Task: estimate the HSE06@PBE result for the (100) surface of Na3HF2 [C2/m] (10.0 Å film).
Answer: electron affinity 0.8 eV

Q: What does PBE+D3(BJ) give for a 2D sheet of As2Te3 [C2/m] (number of layers: 2)?
A: The electron affinity is 4.2 eV.

Task: estimate the PBE result for the (11-20) surface of AlGaN2 [P3m1] (6.3 Å film).
Answer: electron affinity 3.5 eV

Task: estimate the HSE06@PBE result for ZrOSe(100) [P4/nmm] (7.3 Å thick film).
Answer: electron affinity 3.4 eV

Q: What does PBE+D3(BJ) give for a sheet of δ-GaSe [P63mc] (2 layers)?
A: The electron affinity is 4.0 eV.
Experiment gives GaSe (phase not stated) an electron affinity of 3.35 eV.

Q: What does r2SCAN give for wolframite InTaO4(001) [P2/c] (5.2 Å thick film)?
A: The electron affinity is 3.9 eV.

Task: estimate the PBEsol result for a slab model of the (110) surface of Si2N2O (roughly 9 Å in thickness, outermost N sites occupied by P).
Answer: electron affinity 3.9 eV

Task: estimate the HSE06@PBE result for the (010) surface of RbInBr4 [P21/c] (7.2 Å film).
Answer: electron affinity 3.5 eV

Task: estimate the HSE06 result for CdHg2STe2(11-20) [P3m1] (9.1 Å thick film).
Answer: electron affinity 4.2 eV

Q: What does HSE06 give for a 2D sheet of ordered MoSe1.5S0.5 (remark: doubtful)?
A: The electron affinity is 3.5 eV.

Task: estimate the HSE06@PBE result for the (010) surface of YTlBr4 [Cmmm] (5.2 Å film).
Answer: electron affinity 2.7 eV

Q: What does PBEsol give for the (11-20) surface of CdMnTe2 [P3m1] (6.8 Å film) (remark: not the ground state)?
A: The electron affinity is 4.5 eV.